We ran DFT (r2SCAN) on an H atom (of a hydroxyl; nearest O at 0.983 and 1.66 Å; its O has Zn at 1.86 Å (which has 3 O), Zn at 1.96 Å (5 O)) at interstitial H (charge +1; as a hydroxyl; nearest metals Zn at 2.3 Å, Zn at 2.4 Å, Ga at 2.5 Å, Ga at 2.8 Å and In at 3.2 Å) in a-InGaZnO4 cooled at a rate of 270 × 10¹² K/s (remark: such values missed their lab check, which had only other elements; a learned potential made the glass) and found that its NQCC C_Q for ²H is 0.231 MHz and its quadrupolar asymmetry parameter η_Q is 0.11.

We ran DFT (r2SCAN) on an oxygen divacancy (V_O–V_O) in monoclinic gallium oxide (on the O site with 3 Ga neighbours at a mean 1.91 Å and the O site with 3 Ga neighbours at a mean 1.87 Å, net spin 1 μB at charge +3 and 0 μB at charge +2, in a metastable form at charge +3) (remark: one charge is never the lowest (negative U); the pair isn't bound at some charges; one charge would lose its carrier to a band; the host also self-traps holes; such energies were too low in their lab check) and found that its E_opt (vertical), hole photoionization to the valence band from charge +3 is 1.38 eV.